- non-crystalline InGaZnO4 formed by cooling at 3 kelvin per picosecond, O atom (neighbours In at 2.09 Å (which has 4 O), In at 2.16 Å (6 O), In at 2.17 Å (6 O), In at 2.39 Å (6 O)), sample 3, generated by quenching, no defect introduced, smeared by 1 eV, energy axis anchored to the peak position measured for ZnO: r2SCAN with half a core hole (remark: such values missed their lab check; a learned potential made the glass) onset of the O K-edge absorption (where the cross-section reaches 0.25 Mb) 531.44 eV, centroid of the O K-edge absorption (over 528 to 548 eV) 538.52 eV, peak energy of the O K-edge absorption (1st of 3 peaks) 534.1 eV, peak energy of the O K-edge absorption (2nd of 3 peaks) 538.8 eV, peak energy of the O K-edge absorption (3rd of 3 peaks) 544.6 eV